Calculated properties

r2SCAN+rVV10 predicts that a C atom (bonded to 2 O and C) of intact adsorbed acetic acid on Cu(100) (clean surface) (adsorbate coverage of 0.99 per nm²) has a minimum C–O bond length of 1.23 Å, a largest bond length d(C–O) of 1.32 Å, a bond length d(C-C) of 1.49 Å and a height above the topmost non-hydrogen atom of the adsorbate-free surface of 3.1 Å.